Computed values

Sr2ZnNSb (P2_1/m); HSE; calculated minimum direct band gap 1.520 eV
defect chalcopyrite HgGa2S4 (I-4); GLLB-SC; calculated minimum direct band gap 2.921 eV; vs expt.: smallest direct gap 2.84 eV
BaCaSn2O6 (P4/mmm); GW (G0W0 from HSE06); calculated minimum direct band gap 3.690 eV
Ag2HgBr2I2 (P1); HSE; calculated minimum direct band gap 2.361 eV; G_VRH 4.78 GPa; Hill Young's modulus EH 12.51 GPa; ν_VRH 0.308; longitudinal sound velocity vl (polycrystalline) 1.794 km s⁻¹; shear sound speed (polycrystalline) 0.944 km s⁻¹
GaAlPAs (Pmm2); GW (G0W0 from r²SCAN); calculated minimum direct band gap 2.280 eV; median optical excitation energy 5.279 eV
Zn3InAlTe6 (R3); LDA; calculated minimum direct band gap 0.998 eV
Li2InGaSe2Te2 (C2); TASK; calculated minimum direct band gap 3.002 eV
Ag2S3 (Fdd2); GGA-PBEsol; calculated minimum direct band gap 0.916 eV
MgZn5S6 (C222); GW (G0W0 from PBEsol); calculated minimum direct band gap 3.421 eV; median optical excitation energy 7.479 eV
LiBiO2 (P4/nmm); HSE06+D3; calculated minimum direct band gap 1.722 eV; median optical excitation energy 5.794 eV
Mg3Nb2O8 (C2/m); r²SCAN; calculated minimum direct band gap 4.899 eV
Cs2InBiI6 (R3), +0.75% shear strain between [1-100] and [0001]; GGA-PBEsol (remark: doubtful: the cell's symmetry or starting geometry may have kept it from a lower structure); calculated minimum direct band gap 0.439 eV